Calculated properties

Formula, Symmetry, Case, Theory, Remark, Substitutional energy [eV]
Mo3 S8 W1, "P-6m2, no. 187", "Br_S (site 4 of 4), 1 in 24", DFT-LDA, doubtful: it includes the strain energy of another functional's geometry, 1.7
SnC3O8, C2, "Ge substituting for C (site 2 of 2), 1 in 6", PW91, doubtful: it includes the strain energy of another functional's geometry, -2.9
2H beta-gallium monoselenide, -, "Ge_Ga, under -0.8% of biaxial strain in the (0001) plane, 1 in 16", r²SCAN+D3(BJ), doubtful: it includes the strain energy of another functional's geometry, 2.0
AlN (aluminium nitride), -, "Sn_Al, 1 in 24", GGA-PBEsol, -, 5.5
C1 Si5, "P3m1, no. 156", "P_C, 1 in 4", vdW-DF, doubtful: it includes the strain energy of another functional's geometry, -1.9
Ge1 O4 Sn1, "Cmmm, no. 65", "Al_Ge, 1 in 4", GGA-PBEsol, doubtful, -1.5
B2 IrAl, "Pm-3m, no. 221", "Fe_Al, 1 in 16", SCAN, doubtful: it includes the strain energy of another functional's geometry, 1.9
La2 Pb1 S4, "I-42d, no. 122", "Sb_Pb, 1 in 4", GGA-PBE, doubtful, 1.8
Si2 Tc2 Th1, "I4/mmm, no. 139", "Ga_Si, under +1.6% of biaxial strain in the (001) plane (on the ordered crystal's own axes), 1 in 10", MACE-MPA-0 (machine-learned potential), -, 1.1
TaP, I41md, "Nb substituting for Ta, 1 in 18", DFT-LDA, doubtful: it includes the strain energy of another functional's geometry, -0.2
zinc-blende germanium carbide, "F-43m, no. 216", "Ga_Ge, 1 in 16", r²SCAN, -, 0.9
Bi1 Sb1 Se1 Te2, "R3m, no. 160", "As_Se, 1 in 7", PET-OMAD-S (machine-learned potential), doubtful: it includes the strain energy of another functional's geometry, 1.0
Bi1 Sb1 Te3, -, "Pb_Bi in a sheet, 1 in 4", GGA-PBEsol, -, 0.4
Mg1 O4 Zn3, "P3m1, no. 156", "Cu_Mg, 1 in 4", r²SCAN+D4, doubtful: it includes the strain energy of another functional's geometry, 5.1
C5 Hf4 W1, "R-3m, no. 166", "Zr_Hf (site 1 of 2), 1 in 12", GGA-PBEsol, -, 0.1
Ga4 S1 Se1 Te2, "P3m1, no. 156", "Ge_Ga (site 1 of 4), 1 in 16", PBE+D3(BJ), -, 1.3
C1 Si3, "P3m1, no. 156", "B_C, 1 in 9", DFT-LDA, doubtful: it includes the strain energy of another functional's geometry, -1.2
MoW2N3, R32, "Cl substituting for N, 1 in 12", GGA-PBE, -, 4.4
Ag4 Br3 Cl1, "Pm-3m, no. 221", "Pb_Ag (next to 4 Br and 2 Cl), 1 in 16", AM05, doubtful: it includes the strain energy of another functional's geometry, 0.1
RuO2 (ruthenia), "P42/mnm, no. 136", "Sb_Ru, 1 in 8", SevenNet-0 (machine-learned potential), -, -1.0
Ga1 In1 N2, "P3m1, no. 156", "O_N (site 2 of 6), 1 in 18", MACE-MPA-0+D3(BJ) (machine-learned potential), -, -2.7
willemite-II trisilicon tetranitride, "I-43d, no. 220", "S_N, 1 in 16", WC, doubtful: it includes the strain energy of another functional's geometry, 5.0
Mo1 Se1 Te1, "P-6m2, no. 187", "As_Se, 1 in 8", DFT-LDA, doubtful: it includes the strain energy of another functional's geometry, 1.1
S1 Se1 Sn2, "Pmn21, no. 31", "Cl_S, 1 in 8", MACE-MPA-0 (machine-learned potential), doubtful: it includes the strain energy of another functional's geometry, -0.6
Al1 As1 In1 P1, "Pm, no. 6", "Ge_As (site 2 of 3), 1 in 6", GGA-PBEsol, doubtful: it includes the strain energy of another functional's geometry, 1.5
SnSi5C6, P3m1, "Al substituting for Sn, 1 in 4", GGA-PBEsol, doubtful, -2.2
Mo1 Se3 Ta1 Te1, "P3m1, no. 156", "Sb_Te, 1 in 4", rev-vdW-DF2, -, 0.5
Bi1 Pt2 Sb1 Y2, "R3m, no. 160", "Te_Sb, 1 in 4", GGA-PBEsol, doubtful: it includes the strain energy of another functional's geometry, 0.7
2H-carborundum, "P63mc, no. 186", "N_C, 1 in 18", SCAN, doubtful: it includes the strain energy of another functional's geometry, 0.7
Ge1 Si11, "P3m1, no. 156", "In_Ge, 1 in 4", GGA-PBE, doubtful: it includes the strain energy of another functional's geometry, 1.2
Mo1 S2 Se2 Ti1, "P3m1, no. 156", "Sb_Se (next to 3 Ti), 1 in 8", r²SCAN+D3(BJ), -, 1.8
Al1 As1 Bi1 Ga1, "R3m, no. 160", "Cd_Ga, 1 in 7", PET-OMAD-S (machine-learned potential), -, 0.6